Crystal & Symmetry & System & Theory & Remark & Result \\
\hline
gaseous HfF(NMe2)2 & - & name: bis(dimethylamido)fluorohafnium & binary-encounter-Bethe (BEB) theory on G0W0 levels//ωB97X-D3(BJ) & not checked against measurements & Maxwell-averaged electron ionisation rate coefficient ⟨σv⟩ at T$_{e}$ = 2 eV 1.7e-15 m³/s; Maxwell-averaged electron ionisation rate coefficient ⟨σv⟩ at T$_{e}$ = 3 eV 8.3e-15 m³/s; Maxwell-averaged electron ionisation rate coefficient ⟨σv⟩ at T$_{e}$ = 5 eV 4e-14 m³/s; Maxwell-averaged electron ionisation rate coefficient ⟨σv⟩ at T$_{e}$ = 10 eV 1.8e-13 m³/s \\
TaSi2 & P6222 & K migration by the vacancy mechanism, on Si's site, paired with a vacancy of Si & PBEsol on r2SCAN geometries & not checked against measurements; activation energies built on it missed their lab check & migration barrier E$_{m}$ (∥ [001]) 2.60 eV; upper bound on the migration barrier for three-dimensional diffusion 2.71 eV; highest saddle-point energy for solute jumps, relative to the most stable solute–vacancy pair 2.35 eV \\
reaction RhCl3* + Si* → RhCl2* + SiCl* on Si-terminated MnP-type RhSi(011) (axes b < a < c) precovered with 12.6 Si per nm² & - & slab area 1.58 × 10⁻¹⁴ cm² per cell & rev-vdW-DF2 & this method missed its lab check on clean surfaces' barriers; the barrier may be too high, as the path starts above the reactants' lowest state; the surface itself rearranges; the layer rearranges into a higher form than its reference, and a lower one may exist; the search may have missed a lower arrangement of the layer; the clean surface's value is doubtful; further bonds break past the saddle & change in transition-state energy from the clean surface, with both energies relative to the gas 1.15 eV \\
reaction Rh(EtCp)(cod)* → Rh(EtCp)* + cod* on Rh(111) precovered with 5.7 CO per nm² & - & 1.57 nm² cell, cod: 1,5-cyclooctadiene & harmonic transition-state theory on RPBE//rev-vdW-DF2 & the barrier may be too high, as the path starts above the reactants' lowest state; any barrier to entering the layer is left out; DFT didn't follow the whole path; may be too fast, as any rise to the separated fragments isn't counted & log10(s$_{r}$) at 300 °C, with s$_{r}$ the reactive sticking coefficient without blocking by the layer -26.3 \\
reaction of Si(CH$_{3}$)(NH$_{2}$)$_{2}$(NHSiH$_{3}$) with H$_{2}$O$_{2}$ in water to give Si(CH$_{3}$)(NH$_{2}$)$_{2}$(OOH) and SiH$_{3}$(NH$_{2}$) & - & 1 molar in pure water, molecules treated as undissociated, explicit solvent omitted & PBE0-D3(BJ)/SMD//B3LYP-D4 & checked against only a few measurements & Gibbs free energy of reaction at 25 °C -23.7 kJ/mol \\
theta-Al$_{2}$O$_{3}$ & C2/m, no. 12 & Ga-for-Al substitution adjacent to a N-for-O substitution, charge 0, spin 1/2, on the Al site with 4 O at a mean 1.77 Å and the O site with 3 Al at a mean 1.79 Å, about C1 symmetry, nucleus: O with 3 Al at 1.75 to 1.88 Å, 2.85 Å from the atom with the most spin & hybrid DFT (HSE06) & - & Fermi contact hyperfine coupling a$_{iso}$ of ¹⁷O -2.31 MHz; anisotropic ¹⁷O hyperfine coupling constant b (A∥ = a + 2b) -2.37 MHz; ¹⁷O C$_{Q}$ 3.01 MHz; asymmetry parameter of the electric-field-gradient (EFG) tensor 0.16; local spin population from Voronoi analysis 0.011 electrons; p-projected spin magnetization within the atom's PAW sphere 0.010 electrons \\
hydroxylated ($\bar{1}$11) surface of monoclinic HfO$_{2}$ (2.3 terminal OH/nm², 2.3 bridging OH/nm², 2.3 H$_{2}$O/nm²) & - & Xe atom (no bond to the surface) of reacted XeF2 (split into Xe (with no bond to the surface) and 2 × F (on Hf)), at a coverage of 0.76/nm² & PBEsol ΔSCF on r2SCAN+rVV10 geometries & not checked against measurements; other products may be lower & shift in Xe 3d5/2 core ionisation energy relative to xenon attached to 2 F in XeF$_{2}$ gas -3.96 eV \\
(101) surface of α-cristobalite SiO$_{2}$ with 4.9 Q³ silanols/nm² & - & band of the O-H stretch of weakly hydrogen-bonded OH bonded to Si (the 3rd highest in wavenumber of 3 such; one mode per cell) at the reacting site after the step O-H* + HfI4 → O-HfI3* + HI, computational cell 1.6 nm² in area & r2SCAN+rVV10 & such values missed their lab check in r2SCAN+rVV10; the product may have lower forms; rough for a hydrogen-bonded group & anharmonicity-corrected wavenumber (Morse model) 3392 1/cm \\
β-Si$_{3}$N$_{4}$(0001) with surface group densities of 6.0 nm⁻² for NH$_{2}$ and 6.0 nm⁻² for NH & - & etch step (*N)2(*NH)Si(SH) + HCl(g) → (*N)2(*NH)SiCl + H2S(g) (HCl replacing SH), simulation box with 1.50 nm² in-plane area & r2SCAN+rVV10 & the saddle may be that of another motion; so low a frequency is only rough & lower limit for the imaginary reaction-coordinate frequency of the activated complex 49 1/cm \\
wurtzite GaN & - & As-for-N substitution adjacent to a N interstitial, net magnetization 0 μB (q = +1), 1 μB (q = 0), metastable geometry for q = +1 & DD-r2SCAN & the pair isn't bound at some charges; such values missed their lab check & ΔE$_{rel}$ at q = +1, initial geometry q = 0 0.46 eV; dimensionless Huang–Rhys coupling constant S for the defect relaxing in charge state +1 from its charge 0 geometry 8.9; effective mode energy in charge state +1, one-dimensional +1/0 configuration coordinate 44 meV; ΔE$_{rel}$ at q = 0, initial geometry q = +1 0.49 eV; dimensionless Huang–Rhys coupling constant S for the defect relaxing in charge state 0 from its charge +1 geometry 9.2; effective mode energy in charge state 0, one-dimensional +1/0 configuration coordinate 46 meV \\
one Zr atom on free-standing monolayer 1H-WS2 with two neighbouring empty S columns & - & - & rev-vdW-DF2 on r2SCAN+rVV10 geometries & the same calculation in r2SCAN+rVV10 missed its lab check; a lower state that displaces an atom of the sheet isn't counted & binding energy at the most stable site, relative to the free atom (positive = bound) 6.62 eV; energy relative to an adatom on the pristine sheet at its deepest site -4.13 eV \\
amorphous-phase Hf$_{2}$Si$_{2}$O$_{5}$N$_{2}$ & - & reaction Hf-O + H2 → Hf-H + H-O of one molecule with one Hf-O bond, at one 2.11 Å bond picked for a low product, with the attacked Hf bonded to 4 O and 2 N, and the leaving O to 3 Hf at angles of 91° and 122° to the bond & rev-vdW-DF2 on r2SCAN+rVV10 geometries & not checked against measurements; a learned potential made the glass; the search is unsure in glasses with a metal & insertion energy of the intact molecule from the gas phase to a site beside the bond in the empty glass 0.91 eV \\
Si dangling bond with three Si back-bonds in the near-interface region of Si(001) covered by Al$_{2}$O$_{3}$ & - & 0.5 Å into the Si from interface 2, the lower (001) face of Si against Al2O3, total charge 0, reaction: Si-H + HF → Si-F + H2 & r2SCAN + harmonic transition-state theory & one path at one site in one model; only H's modes are counted; no tunnelling; not checked against measurements & deuterium kinetic isotope effect (k$_{H}$/k$_{D}$) on the forward rate constant at 125 °C 2.5; deuterium kinetic isotope effect (k$_{H}$/k$_{D}$) on the forward rate constant at 400 °C 1.9; reverse H/D kinetic isotope effect at 125 °C 1.9; reverse H/D kinetic isotope effect at 400 °C 1.8 \\
gaseous Se(NEt2)(OH) & - & name: (diethylamido)(hydroxo)selenium & binary-encounter-Bethe (BEB) theory on Hartree-Fock orbitals with an ωB97M-V threshold & not checked against measurements & Maxwell-averaged electron ionisation rate coefficient ⟨σv⟩ at T$_{e}$ = 2 eV 5.6e-16 m³/s; Maxwell-averaged electron ionisation rate coefficient ⟨σv⟩ at T$_{e}$ = 3 eV 3.9e-15 m³/s; Maxwell-averaged electron ionisation rate coefficient ⟨σv⟩ at T$_{e}$ = 5 eV 2.4e-14 m³/s; Maxwell-averaged electron ionisation rate coefficient ⟨σv⟩ at T$_{e}$ = 10 eV 1.2e-13 m³/s \\
the transition state of the gas-phase ligand exchange SiF4 + SiH2Cl2 → SiHF3 + SiHCl2F & - & singlet path & ωB97X-D3(BJ) & - & Si-F distance (breaking bond) 1.80 Å; Si-F Mayer bond order (breaking bond) 0.66; Si-H distance (breaking bond) 1.64 Å; Si-H Mayer bond order (breaking bond) 0.49; Si···H separation in the nascent bond 1.62 Å; forming-bond Si-H Mayer BO 0.48 \\
4H-SiC & P6$_{3}$mc, no. 186 & P-for-Si substitution adjacent to a vacancy on the C sublattice, 4H polytype, charge +2, C3v symmetry, atom: the defect's P, with 3 C as neighbours & DFT (r2SCAN) & - & on-site force constant along the stiffest axis (all other atoms fixed) 24.9 eV/Å²; middle eigenvalue of the on-site force-constant matrix with all other atoms held fixed 24.5 eV/Å²; lowest eigenvalue of the single-atom Hessian (all other atoms frozen) 14.0 eV/Å² \\
free-standing ZrO$_{2}$ slab (parent phase: tetragonal P42/nmc, orientation: (101), cation layers: 6) & - & 3.6 × 3.6 × 5.2 Å indexing cell, p(1×2), bare, 2 Al_Zr with 1 V_O per 91 Å² cell, dopants in the sub-surface cation layer & LDA on r2SCAN+rVV10 geometries & not checked against measurements; includes a move of the O vacancy to the surface & E$_{sol}$(Al) w.r.t. α-Al₂O₃ and monoclinic ZrO$_{2}$ 0.572 eV per Al; vacuum-level step change ΔΔE_vac (doped minus undoped, dopant side minus opposite side) -0.49 eV \\
strontium-doped Hf$_{0.5}$Zr$_{0.5}$O$_{2}$, antipolar orthorhombic phase (Pbca), 6.25% of cation sites doped, 3.12% of oxygen sites vacant as compensation & - & epitaxially strained to the (001) plane of the polar phase at 0% biaxial strain, in its own lowest-energy orientation, single Hf$_{15}$Zr$_{15}$Sr$_{2}$O$_{62}$ SQS & DFT (LDA) & not checked against measurements & relative energy with respect to the ferroelectric Pca2_1 film -19.3 meV per formula unit \\
Pca2₁ ZrO$_{2}$ with 6.25% Ga on cation sites, compensated by vacancies on 1.56% of O sites & - & (001) epitaxial film, biaxial strain of 0%, alloy modelled by one Zr$_{30}$Ga$_{2}$O$_{63}$ SQS, spatially uniform switching via a tetragonal structure & r2SCAN+rVV10 & not checked against measurements; the reversed state isn't stable & ΔE‡ to reach the t phase 10.8 meV per formula unit \\
Si(110), with one F on each top Si atom & - & etch step F2(g) → F (on the site's own Si and its neighbour Si) + F (on the site's own Si), with the surface's Si-Si parted (the first reaction of F2 near the Si-Si back bond of (*Si)(*SiF)SiF2; once the site has reacted with 1 F2), 1.25 nm² cell & transition-state theory on HSE06-D3(BJ)//r2SCAN+rVV10 & r2SCAN+rVV10 missed its lab check on barriers; another bond may react more easily & log10(r/s⁻¹) for barrier crossing per vacant site from the gas at 1 Torr and 25 °C 0.6; log10(r/s⁻¹) for barrier crossing per vacant site from the gas at 1 Torr and 250 °C 1.8; log10(r/s⁻¹) for barrier crossing per vacant site from the gas at 1 Torr and 600 °C 2.7 \\
hafnon (HfSiO$_{4}$) & - & Be-for-Hf substitution & r2SCAN with HSE06 band edges + a polaron self-interaction correction & the host's gap may be too narrow; the carriers probably lie mostly on the host's atoms & transition level ε(-/2-) measured from the VBM 1.99 eV; transition level ε(-/2-) measured down from the CBM 5.25 eV \\
AlAs (F-43m) with a substitutional silicon concentration of 1.4×10²¹ cm⁻³ (6.25% of the arsenic sublattice) & - & periodically doped with neutral impurities, r2SCAN cell parameters from before doping, excluding SOC & HSE06 on r2SCAN geometries & this method missed its lab check & optical effective mass of the undoped host at the same hole concentration in the rigid-band approximation 0.554 m0; bare plasma energy for the same number of holes in the rigid bands of the undoped host 1.84 eV \\
one fluorine atom introduced into the amorphous Cu$_{50}$Ta$_{50}$ structure & - & single-cell value, site of lowest energy, neighbors Ta (2.14 Å), Ta (2.17 Å), Ta (2.24 Å), Ta (2.53 Å) & DFT (r2SCAN) & a learned potential made the glass & q$_{Bader}$(F) -0.84 e; approximate partial molar volume of fluorine (per atom) 8.0 Å^3; largest single-atom displacement in the host matrix (species: Ta) 0.54 Å \\
the reaction SiHCl3* → SiCl3* + H* on Si-terminated NbSi2(10-12) precovered with 16.3 F per nm² & - & 1.53 nm² cell & harmonic transition-state theory on optB88-vdW//rev-vdW-DF2 & the same calculation in rev-vdW-DF2 missed its lab check on clean surfaces' barriers; the layer has a lower arrangement that the search missed; the barrier may be too high, as the path starts above the reactants' lowest state; the surface itself rearranges; the layer rearranges into a higher form than its reference, and a lower one may exist; may include a further rebuilding of the surface; may be too fast, as any rise to the separated fragments isn't counted & log10(s$_{r}$) at 300 °C, with s$_{r}$ the reactive sticking coefficient without blocking by the layer -31.6 \\